Calculated properties

Crystal; Symmetry; System; Theory; Remark; γ_surf [J/m²]
In-Ga-Bi compound InGaBi2; I-42d, #122; (110) surface, 4.6 Å thick layer; DFT-HSE06; doubtful: it includes the strain energy of another functional's geometry; 0.27
Pd-Au-Bi compound PdAuBi6; R-3, #148; (11-20) surface, 10.5 Å thick layer; DFT-HSE06; doubtful: it includes the strain energy of another functional's geometry; 0.45